Ni(PF3)4* on Al/Ni-terminated NiAl(110) precovered with 2.4 CH3/nm², periodic surface cell of 1.64 square nanometres by rev-vdW-DF2 => sum of net atomic Bader charges over the adsorbate -0.11 e, change in work function due to adsorption -0.10 eV, wavenumber of the stiffest harmonic adsorbate mode 897 cm-1
titanium dioxide in P4_2/mnm, decohesion between adjacent (111) planes, rutile type, corrugated cut with 0.24 Å interlocking depth, symmetric O termination by r2SCAN (remark: this cut was chosen for its relaxed work, and a flat one may break fewer bonds; on a k-mesh that may miss the band edges) => calculated E_g with the two halves rigidly pulled apart by 1.05 Å 1.12 eV, calculated E_g with the two halves rigidly pulled apart by 1.4 Å 0.97 eV, calculated E_g with the two halves rigidly pulled apart by 1.9 Å 0.92 eV, calculated E_g with the two halves rigidly pulled apart by 2.6 Å 1.04 eV, calculated E_g with the two halves rigidly pulled apart by 3.6 Å 1.25 eV
plasma-free ALD of W metal on W(110) by successive pulses of W(CH3)6, HI and H2, doses: 10 Pa for 2 s then 100 Pa for 10 s then 100 Pa for 10 s, with 5 s purges by a mean-field microkinetic model on RPBE//rev-vdW-DF2 (worse than guessing on published processes) (remark: this model missed its lab check; the model has no sink for the precursor's carbon, so any that stays limits growth; saturation is unsure, as dense layers rebuild the surface; no growth of W; that may be false, as this functional puts deposition too far uphill) => net growth per cycle of tungsten at a deposition temperature of 100 °C 0.00 atoms/nm², net growth per cycle of tungsten at a deposition temperature of 200 °C 0.00 atoms/nm², net growth per cycle of tungsten at a deposition temperature of 300 °C 0.00 atoms/nm², net growth per cycle of tungsten at a deposition temperature of 400 °C 0.00 atoms/nm²
LiF bulk in Fm-3m, etch reaction LiF(s) + Hdmae(g) → Li(dmae)(g) + HF(g) (dmae = 2-dimethylaminoethoxide) by r2SCAN+rVV10 => overall energy of reaction per atom etched 3.35 eV
second transition state for breaking the Si-N bond between Si(NHSiH3)(NH2)2 and NH2 by the HF2⁻ anion with the NH4⁺ cation in water, in a cluster model of silicon nitride, 3 further explicit waters, etchant at 1 mol/L, its parts already together, associative path; at this point: Si-N breaks by B3LYP-D4/C-PCM => Si–N distance to the leaving group 2.699 Å, imaginary frequency magnitude 81 cm-1
an N dangling bond (backed by two Si) with added H near the interface of Si3N4 on the polar faces of GaN, 2.5 Å into the amorphous Si3N4 from interface 2, the N face, (000-1), of GaN against Si3N4 by HISS (remark: one site in one model; a lower structure may be missing; a form with H as a separate proton is probably lower; not checked against measurements) => hydrogen binding energy (positive when bound, relative to the free atom) for a charge-conserving reaction at q = 0 4.29 eV, E_bind(H) (relative to the isolated atom, ε_F at the VBM of GaN, positive if exothermic) 2.07 eV
AlAs (space group F-43m) doped with O to 1.4×10²¹ cm⁻³ (6.25% substitution of As), r2SCAN cell size and shape kept as before doping, periodically spaced neutral dopants, local point group 3m by r2SCAN (remark: not checked against measurements) => average linear lattice strain if the cell were allowed to relax -0.962 %, Δa/a per unit doping concentration -7.05 Å³, calculated energy gap change attributable purely to doping-induced lattice strain -0.044 eV
gallium arsenide, W at the Ga position (W_{Ga}), charge 0, spin 1/2, about D2d symmetry, nucleus: As with 4 Ga at 2.45 to 2.46 Å, 4.7 Å from the atom with the most spin, mean of 4 alike by DD-PBE0 on HSE06 geometries (remark: the ground state is unsure; the isotropic part lacks core polarization) => ⁷⁵As isotropic hyperfine coupling constant a_iso 5.54 MHz, ⁷⁵As anisotropic hyperfine constant b (A∥ = a + 2b) 0.64 MHz